First-principles data

Compound, Symmetry, Case, Theory, Result
HfSSe, No. 156, "two-dimensional structure, 1 layer thick", PBE, calculated smallest direct gap 1.688 eV
TaMoS2Te2, No. 187, "neutral Te vacancy, 24 atoms/cell", r2SCAN, density of states within about 0.4 eV of the Fermi level 0.312 states/eV per atom
CoFe, Imma, "(001) surface, 11.9 Å film", MEAM (force field), surface energy 2.45 J/m2
HfSnSe2Te2, No. 6, "two-dimensional structure, N = 2 layers", r2SCAN, calculated band gap 0.00 eV